Computed values

Q: What does DFT (PBE) give for the (100) surface of Nb-V compound Nb3V (Pmma) (4.8-Å-thick slab) (remark: doubtful: it includes the strain energy of another functional's geometry)?
A: The surface energy σ is 2.24 J m⁻².

Task: estimate the PBE+D3(BJ) result for a 2D slab of Ga4Te2SeS (Cm) (layer count 2).
Answer: avg. NN distance r_NN 2.481 Å, thickness between the outermost atoms 13.37 Å and average spacing between neighboring layers 8.160 Å

Q: What does DFT (PBE) give for LuSi2NbO8 (I-4m2)?
A: The reciprocal of the direction-averaged inverse hole effective mass is 3.331 m_e, the Voigt–Reuss–Hill shear modulus is 94.43 GPa, the polycrystalline Young's modulus (Hill) is 244.2 GPa, the C11 is 362.7 GPa, the C12 is 54.58 GPa and the C13 is 129.5 GPa.

Task: estimate the PBE+D3 result for SnRb2Br5Cl (I4mm).
Answer: electron band mass 0.44 m_e